Simulation summary

CsSe4S5 (space group P-1, #2) was studied in GGA-PBEsol, where its computed band gap Eg equals 0.5 eV.